[PBEsol+DMFT] PdNi2Zn (space group P4/mmm): largest lasting magnetic moment of any d shell in the paramagnetic regime = 0.433 μB, largest instantaneous d-electron local moment = 1.002 μB, mass enhancement m*/m = 2.823
[SevenNet-0 (machine-learned potential)] Ag5InF8 (space group I-4, #82) (remark: without LO-TO splitting): highest Γ-point phonon frequency = 368 1/cm
[LDA] LaSc2Si3 (space group P4/mmm, #123): near-Fermi-level density of states (DOS, window half-width ≈ 0.2 eV) = 0.787 states/eV per atom
[r²SCAN] YPdAg4 (space group F-43m, #216), in the unit cell of CaPdAg4: intrinsic resistivity at 300 K = 37.6 μΩ-cm
[PBEsol] Nb4InAlC2 (space group P-6m2) (remark: without LO-TO splitting): highest Γ-point phonon frequency = 651 1/cm
[PBEsol] V8SiGe3 (space group P422): bulk modulus B_0 = 188 GPa
[SevenNet-l3i5 (machine-learned potential)] VCrIr3Mn3 (space group P-6m2), +1% uniaxial strain along [11-20]: E_strained − E_unstrained = 0.422 meV/atom, uniaxial stress σ (positive in tension) = 1.000 GPa
[HSE06] K2NiF4-type C2S: calculated lowest direct bandgap = 6.970 eV